[PBEsol+DMFT] tetragonal MnFe3Se4 [P-42m, no. 111]: highest long-lived on-site d-electron moment in the paramagnetic (PM) phase = 1.974 μB, highest instantaneous on-site magnetic moment of the d electrons = 2.566 μB
[PBEsol+DMFT] hexagonal Ru7Ni3 [P-6m2, no. 187], cobalt incorporated on the ruthenium sublattice (site 2 of 4), doped with 14.3% cobalt: highest long-lived on-site d-electron moment in the paramagnetic (PM) phase = 0.556 μB, highest instantaneous on-site magnetic moment of the d electrons = 1.618 μB